Q: What does r2SCAN+U shifted to the HSE06 gap give for Li<sub>4</sub>PbMnO<sub>6</sub> (lithium lead manganese oxide) (C2, No. 5)?
A: The refractive index at 589 nm (perpendicular to the ab plane) is 2.11, the refractive index at 589 nm (along a) is 2.23 and the refractive index at 589 nm (along b) is 2.26.

Task: estimate the r2SCAN result for intermetallic Zr<sub>5</sub>Pt (P4/mmm, No. 123).
Answer: nearest neighbours (Zr–Pt) 2.88 Å and nearest neighbours (Zr–Zr) 3.13 Å